DLPNO-CCSD(T)/CBS//B3LYP-D4 plus ωB97M-V/SMD solvation with no outer waters and a literature proton hydration energy run on the aqueous equilibrium [Zr(OH)(H2O)6]³⁺ + H2O ⇌ [Zr(OH)2(H2O)6]²⁺ + H⁺ (remark: the same calculation in ωB97M-V/SMD missed its lab check; the method's mean absolute error on like measurements is 4.4 log units) finished: dissociation constant (pKa, 25 °C) = -2.5
transition-state theory on r²SCAN+rVV10 run on Ru(0001)-(1×1)-H with H in fcc sites, reaction SiMe3(NMe2) → SiMe3* + NMe2* (SiMe3(NMe2) = (dimethylamino)trimethylsilane), lateral cell area 1.01 nm², under 10 Pa of gas (remark: this method missed its lab check on sticking probabilities; another reaction may be faster; the product can fall back, so it assumes a further step that takes 1 s; with estimated vibrations) finished: log10 of the net turnover frequency in s⁻¹ at 150 °C, neglecting competing reactions = -22.2, log10 of the net turnover frequency in s⁻¹ at 250 °C, neglecting competing reactions = -20.5, log10 of the net turnover frequency in s⁻¹ at 350 °C, neglecting competing reactions = -19.3, log10 of the net turnover frequency in s⁻¹ at 450 °C, neglecting competing reactions = -18.5
DFT (PBEsol) run on hexagonal AlB2 (space group P6/mmm) (remark: not checked against measurements) finished: total Fermi surface area, summed over both spins = 34.1 Å⁻², mean Fermi velocity vF = 15.1 ×10⁵ m/s, DOS at EF = 0.125 states/(eV atom)
r2SCAN meta-GGA run on amorphous oxide with a metal composition of In:Ga:Zn = 3:1:2, O atom (bonded to 1 In, 2 Ga and 1 Zn; 2.96 Å from the defect) at interstitial H (charge +1; as a hydroxyl; nearest metals Zn at 2.3 Å, Zn at 2.3 Å, Zn at 2.5 Å, In at 2.6 Å and In at 2.7 Å) (remark: not checked against measurements; a learned potential made the glass; without the cell's charged background, about 0.2 eV higher per unit of positive charge; with the core hole its sign may differ) finished: initial-state O 1s core-level binding energy shift relative to the O average in the defect-free film = 0.24 eV, initial-state O 1s core-level shift (CLS) from the same atom's binding energy in the pristine structure = -0.09 eV
transition-state theory on optB88-vdW//r²SCAN+rVV10 run on amorphous SiO2 surface bearing 4.1 OH groups per nm², (cyclopentadienyl)tris(dimethylamido)hafnium adsorbed on a full inhibitor layer of methanesulfonic acid (bound by MeSO3H + OH* → CH3SO3* + H2O; 3.4 per nm²), lateral cell area 1.45 nm², under 10 Pa of gas (remark: not checked against measurements; one patch of a glass that a learned potential made; the slab has a lower form; with estimated vibrations) finished: log10(equilibrium coverage) of the molecularly adsorbed species at 250 °C, as a fraction of sites and with reactions neglected = -6.6
ωB97M-V//r²SCAN+rVV10 run on amorphous TiO2 surface bearing 4.1 OH groups per nm², reaction Hf(MeCp)2Me(OMe) → Hf(MeCp)2(OMe)* + Me* (Hf(MeCp)2Me(OMe) = methoxo(methyl)bis(methylcyclopentadienyl)hafnium), A = 1.46 nm² per cell (remark: r2SCAN+rVV10 missed its lab check on barriers; a lower path may exist; one patch of a glass that a learned potential made; the saddle covers only part of the step) finished: Ea from the adsorbed state = 1.06 eV, ΔETS (vs. separated reactants) = -0.69 eV
optB88-vdW//rev-vdW-DF2 run on CHCHCHCHCH* → CHCHCHCCH* + H* on Co/Si-terminated CoSi(100) (remark: the same calculation in rev-vdW-DF2 missed its lab check) finished: energy barrier for the surface reaction from the adsorbed initial state = 0.91 eV
r2SCAN meta-GGA run on amorphous InGaZnO4 quenched at 270 K/ps, O atom (bonded to 3 In and 1 Zn; 3.33 Å from the defect) at an O vacancy holding one H (charge -1; as H on metal; the missing O was bonded to 2 In and 2 Ga; nearest metals Ga at 1.8 Å, Ga at 2.3 Å, In at 2.5 Å, Zn at 3.4 Å and In at 3.5 Å) (remark: such values missed their lab check; a learned potential made the glass; the structure isn't a minimum in HSE06; it may ionize in a larger cell; metals trap two of the electrons, and in HSE06 such forms are almost never as stable as charge +1; includes a lasting rearrangement of the glass) finished: NQCC C_Q for ¹⁷O = -1.70 MHz, EFG asymmetry parameter η = 0.89
r²SCAN ΔSCF on r²SCAN+rVV10 geometries run on Si0.5Ge0.5(100)(2×1) surface with one hydrogen atom bonded to each end of every dimer, surface Si atom (bonded to H, Si and Ge, and to C of the adsorbate; level with the adsorbate-free surface's top heavy atom) beside reacted GaMe3 (split into C2H6Ga (on Ge) and CH3 (on Si)), areal coverage of 0.82 per square nanometer (remark: its lab check passed, but had no case like this; one random arrangement of the alloy; other products may be lower) finished: Si 2p3/2 BE (vs. E_vac of the adsorbate-free surface, one-point calibration to experiment) = 104.42 eV, Si 2p3/2 chemical shift referenced to the substrate's own Si 2p3/2 line = 0.46 eV, initial-state contribution to the Si 2p3/2 core-level shift relative to the substrate peak = -0.02 eV, final-state contribution to the Si 2p3/2 core-level shift relative to the substrate peak = 0.48 eV
CCSD(T)//ωB97X-D3(BJ) run on appearance of F⁺ from gaseous FeF2 under electron impact (co-products: FeF + 2 e⁻) (remark: not checked against measurements; a ground state's spin is unsure) finished: thermodynamic threshold (T = 0 K) = 23.11 eV
HISS run on silicon dangling bond with two Si neighbors and one O neighbor, near the interface between Si(001) and HfO2, 0.4 Å into the Si from interface 1, the upper (001) face of Si against HfO2, total charge +1, reaction: among the atoms of Si-H + H in a bond of the channel, a step that breaks Si-H, Si-O and Si-H and forms Si-Si, Si-H, O-H and Hf-O (remark: one path at one site in one model; a more direct path may be much lower; not checked against measurements) finished: forward activation energy = 3.17 eV, reverse barrier = 2.27 eV
LAK on r²SCAN geometries run on amorphous oxide with a metal composition of In:Ga:Zn = 1:3:6, Zn atom (bonded to 4 O at 1.92 to 2.00 Å), defect-free, melt-quenched sample 1 (remark: such values missed their lab check; a learned potential made the glass; the sign means little, as η is near 1) finished: nuclear quadrupole coupling constant C_Q of ⁶⁷Zn = -10.9 MHz